DFT-PBEsol predicts that ZnHg4SeTe4 (I-4m2, No. 119) (-1% biaxial strain parallel to (001)) has a volume per atom of 32 A^3/atom.